Simulation summary

Q: What does r²SCAN ΔSCF give for an In atom (with a share of the trapped electrons; neighbours O at 2.02, 2.20 and 2.24 Å; nearest metal In at 2.77 Å; 2.14 Å from the defect) at an O vacancy holding one H (charge -1; as H on metal; the missing O was bonded to 2 In and 1 Zn; nearest metals In at 2.1 Å, In at 2.1 Å, Zn at 2.2 Å, Zn at 2.7 Å and Zn at 3.6 Å) in a-InGaZnO4 at a low density of 4.75 g/cm³ (remark: not checked against measurements; a learned potential made the glass; metals trap two of the electrons, and in HSE06 such forms are almost never as stable as charge +1; without the cell's charged background, about 0.2 eV higher per unit of positive charge)?
A: The core-level In 3d binding-energy shift (relative to its element's mean in the defect-free film) is 0.00 eV.

Task: estimate the r²SCAN ΔSCF on r²SCAN+rVV10 geometries result for a Xe atom (in FXe; bonded to F, and to O of the surface) of reacted XeF2 (split into FXe (on O) and F (on Si)) on non-crystalline SiO2 carrying 4.1 OH per nm² of surface (adsorbed at an areal density of 0.69/nm²) (remark: not checked against measurements; one small patch, and a learned potential made the glass; the surface is metastable, as it has a lower form; other products may be lower).
Answer: initial-state part of the Xe 3d5/2 shift (relative to Xe bonded to 2 F in gaseous XeF2) -0.08 eV